DFT results

Mg$_{2}$ScSn$_{3}$, (100) film, film thickness ca. 9 Å, Miller indices {110} in the underlying tetragonal lattice, Zn substitution at the outermost Mg positions
functional: HSE06 hybrid DFT
density of states within about 0.2 eV of the Fermi level: 0.466 states/eV per atom

LaPtSb (P6$_{3}$mc), neutral Sb vacancy defect, 24-site supercell
functional: DFT (PBEsol)
mean outward shift of the defect site's first shell of neighbours: 0.024 Å
largest shift of a host atom: 0.133 Å